First-principles data

| formula | system | functional | remark | result |
|---|---|---|---|---|
| amorphous InZnO_x (In/Zn = 1/1) | Zn atom (bonded to 4 O; 3.63 Å from the defect) at an O vacancy (charge +2; the missing O was bonded to 2 In and 2 Zn; nearest metals Zn at 2.3 Å, In at 2.5 Å, In at 2.7 Å, Zn at 3.1 Å and Zn at 3.2 Å) | HSE06 on r²SCAN geometries | such values missed their lab check; a learned potential made the glass | ⁶⁷Zn quadrupolar coupling constant C_Q -22.3 MHz |
| amorphous In-Ga-Zn oxide (In:Ga:Zn = 1:3:2) | Zn atom (neighbours O at 1.92, 1.97 and 2.31 Å; H at 1.57 Å; nearest metal Zn at 2.93 Å; 1.57 Å from the defect) at an O vacancy holding one H (charge -1; as H on metal; the missing O was bonded to 1 In, 1 Ga and 1 Zn; nearest metals Zn at 1.8 Å, In at 2.3 Å, Ga at 2.8 Å, Zn at 3.2 Å and Ga at 3.5 Å) | LAK on r²SCAN geometries | such values missed their lab check; a learned potential made the glass; metals trap two of the electrons, and in HSE06 such forms are almost never as stable as charge +1; includes a lasting rearrangement of the glass | ⁶⁷Zn quadrupolar coupling constant C_Q 40.0 MHz; quadrupole asymmetry parameter η 0.61 |
| amorphous In-Ga-Zn oxide (In:Ga:Zn = 4:2:3) | Zn atom (bonded to 4 O; 2.34 Å from the defect) at interstitial H (charge +1; as a hydroxyl; nearest metals Zn at 2.3 Å, Zn at 2.4 Å, Zn at 2.8 Å, In at 2.9 Å and Zn at 2.9 Å) | LAK on r²SCAN geometries | such values missed their lab check; a learned potential made the glass | ⁶⁷Zn quadrupolar coupling constant C_Q 10.5 MHz |
| amorphous multicomponent oxide with In, Ga and Zn cations in a mole ratio of 2:1:3 | Zn atom (bonded to 4 O; 3.52 Å from the defect) at an O vacancy holding one H (charge +1; as H on metal; the missing O was bonded to 2 In and 1 Zn; nearest metals Zn at 1.8 Å, In at 2.0 Å, In at 2.3 Å, In at 3.3 Å and Zn at 3.5 Å) | DFT-r2SCAN | such values missed their lab check; a learned potential made the glass | ⁶⁷Zn quadrupolar coupling constant C_Q 23.6 MHz; quadrupole asymmetry parameter η 0.60 |
| amorphous GaZnO_x (Ga/Zn = 1/2) | Zn atom (bonded to 4 O at 1.89 to 2.16 Å), defect-free quenched configuration #1 | DFT-r2SCAN | such values missed their lab check; a learned potential made the glass | ⁶⁷Zn quadrupolar coupling constant C_Q -16.6 MHz; quadrupole asymmetry parameter η 0.69 |
| amorphous InZnO_x (In/Zn = 1/3) | Zn atom (bonded to 5 O at 2.01 to 2.15 Å) (the lower in coupling of 2 such), defect-free quenched configuration #2 | HSE06 on r²SCAN geometries | such values missed their lab check; a learned potential made the glass | ⁶⁷Zn quadrupolar coupling constant C_Q 20.8 MHz |
| amorphous multicomponent oxide with In, Ga and Zn cations in a mole ratio of 2:1:1 | Zn atom (bonded to 3 O and 1 H; to 4 O without the defect; 1.94 Å from the defect) at an O vacancy holding two H (charge 0; as two H on metals; the missing O was bonded to 3 In and 1 Zn; nearest metals In at 2.0 Å, In at 2.2 Å, In at 2.3 Å, Zn at 3.1 Å and Ga at 3.6 Å) | HSE06 on r²SCAN geometries | such values missed their lab check; a learned potential made the glass; the sign means little, as η is near 1 | ⁶⁷Zn quadrupolar coupling constant C_Q -45.0 MHz |
| amorphous multicomponent oxide with In, Ga and Zn cations in a mole ratio of 1:1:2 | Zn atom (bonded to 4 O at 1.94 to 2.05 Å), defect-free quenched configuration #1 | r²SCAN with semicore states | such values missed their lab check; a learned potential made the glass | ⁶⁷Zn quadrupolar coupling constant C_Q 18.8 MHz |
| amorphous GaZnO_x (Ga/Zn = 1/5) | Zn atom (bonded to 3 O; 3.90 Å from the defect) at an O vacancy (charge +2; the missing O was bonded to 4 Zn; nearest metals Zn at 2.3 Å, Zn at 2.7 Å, Zn at 2.8 Å, Zn at 3.4 Å and Zn at 3.7 Å) | HSE06 on r²SCAN geometries | such values missed their lab check; a learned potential made the glass | ⁶⁷Zn quadrupolar coupling constant C_Q 54.6 MHz |
| non-crystalline InGaZnO$_4$ | Zn atom (bonded to 5 O; 2.96 Å from the defect) at interstitial H (charge +1; as a hydroxyl; nearest metals Zn at 2.3 Å, In at 2.5 Å, In at 2.6 Å, Ga at 2.8 Å and Zn at 3.0 Å) | DFT-r2SCAN | such values missed their lab check; a learned potential made the glass | ⁶⁷Zn quadrupolar coupling constant C_Q -22.9 MHz; quadrupole asymmetry parameter η 0.28 |
| amorphous multicomponent oxide with In, Ga and Zn cations in a mole ratio of 2:1:2 | Zn atom (bonded to 4 O at 1.92 to 2.04 Å), defect-free quenched configuration #2 | DFT-r2SCAN | such values missed their lab check; a learned potential made the glass; the sign means little, as η is near 1 | ⁶⁷Zn quadrupolar coupling constant C_Q -17.0 MHz; quadrupole asymmetry parameter η 0.94 |
| amorphous GaZnO_x (Ga/Zn = 1/1) | Zn atom (bonded to 4 O; 2.62 Å from the defect) at interstitial H (charge -1; as H on metal; nearest metals Zn at 1.6 Å, Ga at 2.6 Å, Zn at 2.6 Å, Zn at 3.0 Å and Ga at 3.1 Å) | HSE06 on r²SCAN geometries | such values missed their lab check; a learned potential made the glass; usually not the lowest form at this charge | ⁶⁷Zn quadrupolar coupling constant C_Q 14.7 MHz |
| amorphous multicomponent oxide with In, Ga and Zn cations in a mole ratio of 2:2:1 | Zn atom (bonded to 5 O; 3.36 Å from the defect) at interstitial H (charge -1; as H on metal; nearest metals In at 1.7 Å, Ga at 2.5 Å, Ga at 2.6 Å, Ga at 3.3 Å and Ga at 3.3 Å) | HSE06 on r²SCAN geometries | such values missed their lab check; a learned potential made the glass; the structure isn't a minimum in HSE06; usually not the lowest form at this charge | ⁶⁷Zn quadrupolar coupling constant C_Q 8.8 MHz |
| amorphous multicomponent oxide with In, Ga and Zn cations in a mole ratio of 3:2:1 | Zn atom (bonded to 4 O at 1.92 to 2.13 Å), defect-free quenched configuration #2 | r²SCAN with semicore states | such values missed their lab check; a learned potential made the glass | ⁶⁷Zn quadrupolar coupling constant C_Q 22.5 MHz |
| amorphous multicomponent oxide with In, Ga and Zn cations in a mole ratio of 5:1:6 | Zn atom (bonded to 4 O; 2.41 Å from the defect) at an O vacancy holding one H (charge +1; as H on metal; the missing O was bonded to 2 In and 2 Zn; nearest metals Zn at 1.9 Å, In at 2.0 Å, In at 2.2 Å, Zn at 2.4 Å and Zn at 3.0 Å) | LAK on r²SCAN geometries | such values missed their lab check; a learned potential made the glass | ⁶⁷Zn quadrupolar coupling constant C_Q 45.4 MHz |
| amorphous multicomponent oxide with In, Ga and Zn cations in a mole ratio of 1:4:1 | Zn atom (bonded to 4 O; 3.35 Å from the defect) at interstitial H (charge -1; as a hydroxyl; nearest metals Ga at 2.4 Å, In at 2.4 Å, Ga at 2.6 Å, Ga at 2.7 Å and Ga at 3.3 Å) | HSE06 on r²SCAN geometries | such values missed their lab check; a learned potential made the glass; metals trap two of the electrons, and in HSE06 such forms are almost never as stable as charge +1; includes a lasting rearrangement of the glass | ⁶⁷Zn quadrupolar coupling constant C_Q 15.6 MHz |
| amorphous In-Zn oxide (In:Zn = 1:5) | Zn atom (neighbours O at 1.90, 1.91 and 1.93 Å; nearest metal Zn at 3.09 Å; 2.34 Å from the defect) at an O vacancy (charge +2; the missing O was bonded to 4 Zn; nearest metals Zn at 1.9 Å, Zn at 2.3 Å, Zn at 2.3 Å, Zn at 2.6 Å and Zn at 3.1 Å) | DFT-r2SCAN | such values missed their lab check; a learned potential made the glass | ⁶⁷Zn quadrupolar coupling constant C_Q 51.6 MHz; quadrupole asymmetry parameter η 0.27 |
| amorphous multicomponent oxide with In, Ga and Zn cations in a mole ratio of 1:3:6 | Zn atom (bonded to 4 O; 3.74 Å from the defect) at an O vacancy holding one H (charge -1; as H on metal; the missing O was bonded to 2 Ga and 2 Zn; nearest metals Ga at 1.8 Å, Ga at 2.2 Å, Zn at 2.4 Å, Zn at 2.6 Å and Zn at 2.9 Å) | HSE06 on r²SCAN geometries | such values missed their lab check; a learned potential made the glass; metals trap two of the electrons, and in HSE06 such forms are almost never as stable as charge +1 | ⁶⁷Zn quadrupolar coupling constant C_Q -27.0 MHz |
| amorphous multicomponent oxide with In, Ga and Zn cations in a mole ratio of 10:1:1 | Zn atom (bonded to 5 O; 2.29 Å from the defect) at interstitial H (charge -1; as a hydroxyl; nearest metals Zn at 2.3 Å, Ga at 2.4 Å, In at 2.6 Å, In at 2.6 Å and In at 2.9 Å) | HSE06 on r²SCAN geometries | such values missed their lab check; a learned potential made the glass; it may ionize in a larger cell; metals trap two of the electrons, and in HSE06 such forms are almost never as stable as charge +1; includes a lasting rearrangement of the glass | ⁶⁷Zn quadrupolar coupling constant C_Q -29.4 MHz |
| amorphous In-Ga-Zn oxide (In:Ga:Zn = 5:1:3) | Zn atom (bonded to 4 O; 3.91 Å from the defect) at an O vacancy (charge 0; the missing O was bonded to 4 In; nearest metals In at 1.7 Å, In at 1.9 Å, In at 2.1 Å, In at 2.6 Å and Zn at 3.2 Å) | HSE06 on r²SCAN geometries | such values missed their lab check; a learned potential made the glass; it may ionize in a larger cell | ⁶⁷Zn quadrupolar coupling constant C_Q 17.1 MHz |